DFT results

## Ba3La4O9 in R3
r2SCAN results
second-order elastic constant C11: 147 GPa
second-order elastic constant C12: 81.7 GPa
second-order elastic constant C13: 58.7 GPa
second-order elastic constant C33: 154 GPa
second-order elastic constant C44: 23.5 GPa
second-order elastic constant C14: 1.4 GPa

## BaSrMgP2 in Cmc21
r²SCAN+rVV10 and r²SCAN results
second-order elastic constant C11: 88.3 GPa
second-order elastic constant C12: 15.3 GPa
second-order elastic constant C13: 28.8 GPa
second-order elastic constant C22: 56.9 GPa
second-order elastic constant C23: 38.0 GPa
second-order elastic constant C33: 79.7 GPa

## As2Ca3P in P-62m
r²SCAN+rVV10 and r²SCAN results
second-order elastic constant C11: 100 GPa
second-order elastic constant C12: 37.4 GPa
second-order elastic constant C13: 24.9 GPa
second-order elastic constant C33: 114 GPa
second-order elastic constant C44: 35.0 GPa

## hexagonal indium manganite in P6_3cm
r²SCAN+U and HSE06 results
second-order elastic constant C11: 245 GPa
second-order elastic constant C12: 157 GPa
second-order elastic constant C13: 136 GPa
second-order elastic constant C33: 322 GPa
second-order elastic constant C44: 99.0 GPa

## quartz-type boron phosphate
r2SCAN results
second-order elastic constant C11: 177 GPa
second-order elastic constant C12: 38.2 GPa
second-order elastic constant C13: 49.2 GPa
second-order elastic constant C33: 242 GPa
second-order elastic constant C44: 118 GPa
second-order elastic constant C14: 11.7 GPa

## ordered AlSb0.5As0.5 in P-4m2
r²SCAN+rVV10 and r²SCAN results
second-order elastic constant C11: 123 GPa
second-order elastic constant C12: 25.9 GPa
second-order elastic constant C13: 48.7 GPa
second-order elastic constant C33: 101 GPa
second-order elastic constant C44: 47.7 GPa
second-order elastic constant C66: 25.8 GPa

## HfO7Si2V in C2
r²SCAN+U and HSE06 results
second-order elastic constant C11: 288 GPa
second-order elastic constant C12: 97.3 GPa
second-order elastic constant C13: 119 GPa
second-order elastic constant C22: 228 GPa
second-order elastic constant C23: 143 GPa
second-order elastic constant C33: 254 GPa

## BaO9TeW2 in P2_1
r2SCAN results
second-order elastic constant C11: 87.4 GPa
second-order elastic constant C12: 41.1 GPa
second-order elastic constant C13: 31.7 GPa
second-order elastic constant C22: 142 GPa
second-order elastic constant C23: 50.2 GPa
second-order elastic constant C33: 117 GPa

## Eu3GaO6 in Cmc2_1
r²SCAN and HSE06 results
second-order elastic constant C44: 54.9 GPa
second-order elastic constant C55: 48.8 GPa
second-order elastic constant C66: 44.6 GPa

## As2Mg in I4_122
r2SCAN results
second-order elastic constant C11: 52.2 GPa
second-order elastic constant C12: 38.7 GPa
second-order elastic constant C13: 29.2 GPa
second-order elastic constant C33: 89.3 GPa
second-order elastic constant C44: 26.9 GPa
second-order elastic constant C66: 33.8 GPa

## ordered In0.75Al0.25N in Cm
r2SCAN results
second-order elastic constant C11: 255 GPa
second-order elastic constant C12: 98.9 GPa
second-order elastic constant C13: 114 GPa
second-order elastic constant C22: 247 GPa
second-order elastic constant C23: 109 GPa
second-order elastic constant C33: 242 GPa

## BaCa2O12Y6 in P-6
r2SCAN results
second-order elastic constant C11: 206 GPa
second-order elastic constant C12: 73.6 GPa
second-order elastic constant C13: 78.6 GPa
second-order elastic constant C33: 285 GPa
second-order elastic constant C44: 56.1 GPa

## Ba3Fe2TiO9 in P63mc
r²SCAN+U and HSE06 results
second-order elastic constant C11: 247 GPa
second-order elastic constant C12: 88.9 GPa
second-order elastic constant C13: 66.8 GPa
second-order elastic constant C33: 264 GPa
second-order elastic constant C44: 59.5 GPa

## wurtzite AlP in P63mc
r2SCAN results
second-order elastic constant C11: 164 GPa
second-order elastic constant C12: 61.6 GPa
second-order elastic constant C13: 44.1 GPa
second-order elastic constant C33: 186 GPa
second-order elastic constant C44: 41.0 GPa

## As2Ga2O7Sr in R32
r2SCAN results
second-order elastic constant C11: 130 GPa
second-order elastic constant C12: 70.4 GPa
second-order elastic constant C13: 35.6 GPa
second-order elastic constant C33: 94.4 GPa
second-order elastic constant C44: 13.1 GPa
second-order elastic constant C14: 6.5 GPa

## Ag2F8Sr in I422
r2SCAN results
second-order elastic constant C11: 37.6 GPa
second-order elastic constant C12: 29.2 GPa
second-order elastic constant C13: 25.0 GPa
second-order elastic constant C33: 63.2 GPa
second-order elastic constant C44: 12.8 GPa
second-order elastic constant C66: 18.7 GPa

## B7ClCo3O13 in R3c
r²SCAN+U and HSE06 results
second-order elastic constant C11: 307 GPa
second-order elastic constant C12: 92.0 GPa
second-order elastic constant C13: 84.3 GPa
second-order elastic constant C33: 253 GPa
second-order elastic constant C44: 95.4 GPa
second-order elastic constant C14: -11.3 GPa

## Ag4CdGe2S7 in Cc
r2SCAN results
second-order elastic constant C44: 13.1 GPa
second-order elastic constant C55: 19.6 GPa
second-order elastic constant C66: 12.8 GPa
second-order elastic constant C15: 4.6 GPa
second-order elastic constant C25: -2.5 GPa
second-order elastic constant C35: 5.1 GPa

## GaHo3O6 in Cmc2_1
r2SCAN results
second-order elastic constant C44: 63.8 GPa
second-order elastic constant C55: 56.0 GPa
second-order elastic constant C66: 54.3 GPa

## potassium nickel phosphate in Pna2_1
r²SCAN+U and HSE06 results
second-order elastic constant C44: 41.8 GPa
second-order elastic constant C55: 25.2 GPa
second-order elastic constant C66: 31.9 GPa

## Cd3Se4TeZn2 in Imm2
r²SCAN+rVV10 and r²SCAN results
second-order elastic constant C44: 27.1 GPa
second-order elastic constant C55: 25.8 GPa
second-order elastic constant C66: 11.5 GPa

## AlScSe5Sr2 in Cmc2_1
r²SCAN+rVV10 and r²SCAN results
second-order elastic constant C44: 22.7 GPa
second-order elastic constant C55: 38.7 GPa
second-order elastic constant C66: 30.8 GPa

## Ag2GePbS4 in Ama2
r2SCAN results
second-order elastic constant C11: 78.6 GPa
second-order elastic constant C12: 23.4 GPa
second-order elastic constant C13: 26.8 GPa
second-order elastic constant C22: 55.2 GPa
second-order elastic constant C23: 23.1 GPa
second-order elastic constant C33: 36.8 GPa

## ZnS in P3m1
r2SCAN results
second-order elastic constant C11: 129 GPa
second-order elastic constant C12: 59.8 GPa
second-order elastic constant C13: 45.2 GPa
second-order elastic constant C33: 149 GPa
second-order elastic constant C44: 30.2 GPa
second-order elastic constant C14: 0.0 GPa